Simulation summary

amorphous Y79Al16La5 oxide
functional: r2SCAN+rVV10
remark: a learned potential made the glass
density: 4.97 g/cm³

amorphous Se-As-Ge-Ag (35 at.% As, 23 at.% Ge and 5 at.% Ag, balance Se)
functional: r2SCAN+rVV10
remark: a learned potential made the glass
density: 4.90 g/cm³

amorphous indium tin aluminum oxide (Sn/(In+Sn+Al) = 0.29, Al/(In+Sn+Al) = 0.21)
functional: r2SCAN+rVV10
remark: a learned potential made the glass
density: 6.23 g/cm³

amorphous aluminum tantalum zirconium oxide (Ta/(Al+Ta+Zr) = 0.3, Zr/(Al+Ta+Zr) = 0.09)
functional: r2SCAN+rVV10
remark: a learned potential made the glass
density: 5.311 g/cm³
Young's modulus: 130.180 GPa
mean coordination of the cations: 5.171
mean bond length: 1.904 Å
formation energy: -3.180 eV/atom

amorphous Se-Ge-As (34 at.% Ge and 21 at.% As, balance Se)
functional: r2SCAN+rVV10
remark: a learned potential made the glass
density: 4.544 g/cm³
Young's modulus: 22.757 GPa
mean coordination: 2.883
mean bond length: 2.437 Å
formation energy: -0.094 eV/atom

amorphous Co-B-Fe-P (25 at.% B, 5 at.% Fe and 5 at.% P, balance Co)
functional: r2SCAN meta-GGA
remark: a learned potential made the glass
density: 7.949 g/cm³
mean coordination: 11.865
mean bond length: 2.369 Å
formation energy: -0.043 eV/atom

amorphous GeTe4
functional: r2SCAN+rVV10
remark: a learned potential made the glass
density: 5.42 g/cm³

amorphous SiZrON (30.4 at.% Si, 8.6 at.% Zr, 27.5 at.% O and 33.6 at.% N)
functional: r2SCAN+rVV10
remark: a learned potential made the glass
density: 3.40 g/cm³

amorphous indium germanium gallium oxide (Ge/(In+Ge+Ga) = 0.28, Ga/(In+Ge+Ga) = 0.19)
functional: r2SCAN+rVV10
remark: a learned potential made the glass
density: 5.88 g/cm³

amorphous Ta-Si-B-Ni (23 at.% Si, 8 at.% B and 7 at.% Ni, balance Ta)
functional: r2SCAN meta-GGA
remark: a learned potential made the glass
density: 13.1 g/cm³

amorphous S-Ge-Te-As (30 at.% Ge, 28 at.% Te and 7 at.% As, balance S)
functional: r2SCAN+rVV10
remark: a learned potential made the glass
density: 4.104 g/cm³
Young's modulus: 19.320 GPa
mean coordination: 2.670
mean bond length: 2.427 Å
formation energy: -0.110 eV/atom

amorphous Zr81Y19 oxynitride with 36% N
functional: r2SCAN+rVV10
remark: a learned potential made the glass
density: 5.434 g/cm³
Young's modulus: 140.682 GPa
mean coordination of the cations: 5.974
mean bond length: 2.189 Å
formation energy: -2.930 eV/atom